r2SCAN+U predicts that monoclinic Mo₂NaO₁₅P₃RhTl (P2₁/m, #11) has a heat of formation of -2.08 eV atom⁻¹.